DFT results

- Zr3Ti3GeSi2 (space group P-62m, #189): r2SCAN lattice constant a 7.068 Å, unit cell dimension c 3.696 Å, crystallographic density Dx 5.670 g/cm³, average distance from each atom to its closest neighbor 2.683 Å, smallest interatomic separation 2.573 Å
- Ag2SiS3 (space group Cc), Zn substituting for Ag (site 1 of 2), 1 in 12: PBEsol lattice constant a 6.502 Å, cell parameter along the b axis 11.84 Å, unit cell dimension c 6.670 Å, average nearest-neighbor distance at the 4-coordinate dopant site 2.347 Å, per-atom volume change ΔV/V0 0.097 %
- Nb2Pt3 (space group C2/m, #12), Au incorporated on the Pt sublattice (next to 8 Nb and 4 Pt), 1 in every 21 substituted: r2SCAN lattice constant a 4.899 Å, cell parameter along the b axis 14.31 Å, unit cell dimension c 2.801 Å, average nearest-neighbor distance at the 12-coordinate dopant site 2.885 Å, per-atom volume change ΔV/V0 0.387 %
- Ti4PtZn (space group P4/mmm, #123): r2SCAN lattice constant a 3.109 Å, unit cell dimension c 9.923 Å, crystallographic density Dx 7.822 g/cm³, average distance from each atom to its closest neighbor 2.732 Å, smallest interatomic separation 2.722 Å
- Ra2LuSbO6 (space group Fm-3m, #225): HSE06 lattice constant a 8.444 Å
- W2Ru3Ir3 (space group Pm, #6), Pd incorporated on the Ir sublattice (site 3 of 3), 1 in every 12 substituted: r2SCAN lattice constant a 5.463 Å, cell parameter along the b axis 4.371 Å, unit cell dimension c 5.481 Å, average nearest-neighbor distance at the 12-coordinate dopant site 2.733 Å, per-atom volume change ΔV/V0 0.078 %
- Cd5HgS6 (space group P2, #3), Bi incorporated on the S sublattice (next to 4 Cd), 1 in every 12 substituted: r2SCAN lattice constant a 5.891 Å, cell parameter along the b axis 5.910 Å, unit cell dimension c 9.587 Å, average nearest-neighbor distance at the 4-coordinate dopant site 2.816 Å, per-atom volume change ΔV/V0 3.231 %
- Mg2CuGa8 (space group Cmmm, #65), Al incorporated on the Ga sublattice (site 2 of 3), 1 in every 24 substituted: r2SCAN lattice constant a 5.871 Å, cell parameter along the b axis 5.988 Å, unit cell dimension c 10.81 Å, average nearest-neighbor distance at the 12-coordinate dopant site 2.908 Å, per-atom volume change ΔV/V0 -0.240 %